According to r²SCAN+rVV10//rev-vdW-DF2, the reaction Mo(CO)2* → Mo(CO)* + CO* on Mo(110) precovered with 10.7 N per nm² (1.12 nm² cell) (remark: the same calculation in rev-vdW-DF2 missed its lab check on clean surfaces' barriers; the layer has a lower arrangement that the search missed; the barrier may be too high, as the path starts above the reactants' lowest state; the surface itself rearranges; the layer rearranges into a higher form than its reference, and a lower one may exist; the clean surface's value is doubtful) has an energy of the transition state less that on the clean surface, both relative to the gas of 2.92 eV. According to RPBE//rev-vdW-DF2, the reaction Ru(acac)2(CO)2* → Ru(acac)(CO)2* + acac* on Ru(0001) precovered with 5.7 NH per nm² (1.59 nm² cell, acac: acetylacetonate) (remark: DFT didn't follow the whole path; the clean surface's value is doubtful) has an energy of the transition state less that on the clean surface, both relative to the gas of 0.58 eV. According to optB88-vdW//rev-vdW-DF2, bond cleavage in Al(CH$_3$)$_3$* yielding Al(CH$_3$)$_2$* and CH$_3$* on the Al-terminated θ-CuAl$_2$(001) facet with a pre-existing Cl adlayer of 8.2 atoms per nm² (in-plane cell area 1.46 nm²) (remark: the same calculation in rev-vdW-DF2 missed its lab check on clean surfaces' barriers; the surface itself rearranges; the layer rearranges into a higher form than its reference, and a lower one may exist; it binds differently on the clean surface) has an energy of the transition state less that on the clean surface, both relative to the gas of 0.63 eV. At the r²SCAN+rVV10//rev-vdW-DF2 level, the reaction OH* → H* + O* on Al-terminated RuAl(100) precovered with 20.5 O per nm² (1.07 nm² cell) (remark: the same calculation in rev-vdW-DF2 missed its lab check on clean surfaces' barriers; the layer has a lower arrangement that the search missed; the barrier may be too high, as the path starts above the reactants' lowest state; the saddle has no imaginary mode on a rigid slab; the surface itself rearranges; may include a further rebuilding of the surface) shows an energy of the transition state less that on the clean surface, both relative to the gas of 0.15 eV. According to RPBE//rev-vdW-DF2, the transfer of one chlorine atom from SiH$_2$Cl$_2$* to the surface, leaving SiH$_2$Cl*, on Co/Si-terminated CoSi(100) at an initial coverage of 20.5 Co* per nm² (in-plane cell area 1.17 nm²) (remark: the saddle is mainly another motion than the bond's breaking; it binds differently on the clean surface; further bonds break past the saddle) has an energy of the transition state less that on the clean surface, both relative to the gas of 0.71 eV. According to rev-vdW-DF2, the reaction Co(iPr-amd)2* → Co(CH3CH(CH3)NC(CH2)NCH(CH3)CH3)(iPr-amd)* + H* on Si-terminated CoSi2(111) precovered with 5.4 Cl per nm² (1.49 nm² cell, iPr-amd: N,N'-diisopropylacetamidinate) (remark: this method missed its lab check on clean surfaces' barriers; the clean surface was searched harder than the layer; it binds differently on the clean surface) has an energy of the transition state less that on the clean surface, both relative to the gas of 1.10 eV. At the optB88-vdW//rev-vdW-DF2 level, the reaction MoO2Br2* → MoO2Br* + Br* on Si-terminated tetragonal MoSi2(112) precovered with 12.1 O per nm² (1.24 nm² cell) (remark: the same calculation in rev-vdW-DF2 missed its lab check on clean surfaces' barriers; the layer has a lower arrangement that the search missed; the surface itself rearranges; the layer rearranges into a higher form than its reference, and a lower one may exist; may include a further rebuilding of the surface; it binds differently on the clean surface) shows an energy of the transition state less that on the clean surface, both relative to the gas of 3.26 eV. According to optB88-vdW//rev-vdW-DF2, the reaction SiH2Cl2* → SiH2Cl* + Cl* on Si-terminated C54-TiSi2(111) precovered with 10.3 Cl per nm² (in-plane cell area 1.36 nm²) (remark: the same calculation in rev-vdW-DF2 missed its lab check on clean surfaces' barriers; the layer has a lower arrangement that the search missed; the surface itself rearranges; counts from the reactant's rearranged layer; may include a further rebuilding of the surface; only an estimate, as no saddle converged; it binds differently on the clean surface; the clean surface's value is doubtful) has an energy of the transition state less that on the clean surface, both relative to the gas of 3.23 eV. According to optB88-vdW//rev-vdW-DF2, the reaction Ir(EtCp)(chd)* → Ir(cyclo[C(CHCH3)CHCHCHCH])(chd)* + H* on Ir(111) precovered with 7.4 O per nm² (1.61 nm² cell, chd: 1,3-cyclohexadiene) (remark: the same calculation in rev-vdW-DF2 missed its lab check on clean surfaces' barriers; the barrier may be too high, as the path starts above the reactants' lowest state; it binds differently on the clean surface) has an energy of the transition state less that on the clean surface, both relative to the gas of 0.40 eV. According to RPBE//rev-vdW-DF2, SiH$_3$Cl* dissociation to SiH$_2$Cl* and H* on the Ni/Si-terminated NiSi(111) surface with 2.6 preadsorbed Si atoms per nm² (in-plane cell area 1.16 nm²) (remark: the clean surface's value is doubtful; it binds differently on the clean surface) has an energy of the transition state less that on the clean surface, both relative to the gas of 0.22 eV. According to RPBE//rev-vdW-DF2, the decomposition of adsorbed RhCl(CO)$_2$ to adsorbed RhCl(CO) and CO over the rhodium (111) surface with 7.9 preadsorbed CO per square nanometer (in-plane cell area 1.01 nm²) has an energy of the transition state less that on the clean surface, both relative to the gas of 2.12 eV.